1. CaFe₂Si₂ in #139: r2SCAN shear modulus 67 GPa, Young's modulus 162 GPa
2. Na₃Sn₂ in #166: r2SCAN shear modulus 10 GPa, Young's modulus 27 GPa
3. C₄MoTi₃ in #166: r2SCAN shear modulus 209 GPa, Young's modulus 504 GPa
4. FeSb₄ in #12: PBEsol shear modulus 41 GPa, Young's modulus 105 GPa
5. O₇P₂V in #4: r2SCAN+U shear modulus 42 GPa, Young's modulus 105 GPa
6. CuGaSeTe in #24: r2SCAN shear modulus 30 GPa, Young's modulus 76 GPa
7. Pd4Au3 in R-3m: PBEsol shear modulus 41 GPa, Young's modulus 114 GPa
8. N₃WY in #15: r2SCAN shear modulus 47 GPa, Young's modulus 117 GPa
9. CaGd₂Te₄ in #10: r2SCAN+rVV10 shear modulus 24 GPa, Young's modulus 58 GPa
10. AlInS₃ in #169: r2SCAN shear modulus 19 GPa, Young's modulus 47 GPa
11. La₅O₁₃Si₃ in #176: r2SCAN shear modulus 48 GPa, Young's modulus 128 GPa
12. thortveitite-type indium germanate: r2SCAN+rVV10 shear modulus 54 GPa, Young's modulus 144 GPa
13. In₂O₅P in #2: r2SCAN+rVV10 shear modulus 53 GPa, Young's modulus 137 GPa
14. half-Heusler BiNiSc: r2SCAN+rVV10 shear modulus 63 GPa, Young's modulus 157 GPa
15. hexagonal cadmium selenide: r2SCAN shear modulus 15 GPa, Young's modulus 41 GPa [experiment: shear modulus 15.3 GPa, Young's modulus 50 GPa]
16. Mo₂Nb₅Ta₅ in #12: r2SCAN shear modulus 40 GPa, Young's modulus 112 GPa